Calculated properties

monoclinic Cu₂TiSe₃ (C2/m, no. 12) was studied in r²SCAN+rVV10, where its enthalpy of formation equals -0.76 eV/atom.

Within r²SCAN+rVV10, orthorhombic Cu₂SiSe₂S (Cmc2₁, no. 36) is found to have an equilibrium crystal shape (ECS) flatness of 1.46, a Wulff area ratio A_{hkl}/A_total for the dominant form of 32 %, a weighted surface energy γ̄ (Wulff shape) of 0.456 J/m^2 and a nanoparticle formation energy (size 5 nm) of -0.323 eV/atom.

The (110) surface of half-Heusler MgCuBi (sites: 1) was studied in RPA, on RPBE's structures, where its RPA adsorption energy of H equals -0.12 eV.

V_Cd⁰ in monoclinic Mg₂Cd₂Te₃Se (C2, no. 5) (in the cadmium-rich limit) was studied in r²SCAN+rVV10, where its defect formation enthalpy ΔH_f equals 3.23 eV.